Computed values

Compound & Symmetry & System & Method & Result \\
\hline
MoB$_{2}$ & No. 166 & spin-orbit: if heavy & isotropic Eliashberg theory in r2SCAN & r2SCAN superconducting transition temperature from isotropic Eliashberg theory including any spin-orbit correction 0.0 K \\
Sr$_{2}$La$_{2}$HgZnTl$_{2}$ & No. 115 & spin-orbit: if heavy & Eliashberg theory (on r2SCAN's linear response, with PBEsol's spin-orbit correction) & r2SCAN superconducting transition temperature from isotropic Eliashberg theory including any spin-orbit correction 0.0 K; r2SCAN superconducting critical temperature from the anisotropic Eliashberg equations with any spin–orbit coupling (SOC) correction applied 0.0 K; electron-phonon mass enhancement parameter λ at the r2SCAN level, after any spin-orbit coupling correction 0.31; r2SCAN logarithmically averaged phonon energy ħω_log, with the spin-orbit coupling correction if any 7.2 meV; electronic heat capacity coefficient calculated with r2SCAN, after any correction for spin-orbit interaction 8.54 mJ/(mol K²); twice the first moment of the Eliashberg function α²F(ω) 23 meV² \\
Zr4MoTc7 & P-3m1 & spin-orbit: if heavy & isotropic Eliashberg theory in r2SCAN & r2SCAN superconducting transition temperature from isotropic Eliashberg theory including any spin-orbit correction 15.1 K \\
Sc$_{2}$ZrC$_{4}$ & No. 123 & spin-orbit: if heavy & isotropic Eliashberg theory in r2SCAN & r2SCAN superconducting transition temperature from isotropic Eliashberg theory including any spin-orbit correction 0.9 K \\
Co2Ni2ZnSi5 & P-3m1 & spin-orbit: if heavy & isotropic Eliashberg theory in r2SCAN & r2SCAN superconducting transition temperature from isotropic Eliashberg theory including any spin-orbit correction 0.0 K \\
CoAl$_{6}$Si$_{2}$ & No. 189 & - & isotropic Eliashberg theory in r2SCAN & r2SCAN superconducting transition temperature from isotropic Eliashberg theory including any spin-orbit correction 0.0 K \\
ScCoB$_{4}$ & No. 65 & spin-orbit: if heavy & isotropic Eliashberg theory in r2SCAN & r2SCAN superconducting transition temperature from isotropic Eliashberg theory including any spin-orbit correction 0.0 K \\
NbBe$_{2}$C$_{2}$ & No. 164 & spin-orbit: if heavy & isotropic Eliashberg theory in r2SCAN & r2SCAN superconducting transition temperature from isotropic Eliashberg theory including any spin-orbit correction 5.6 K \\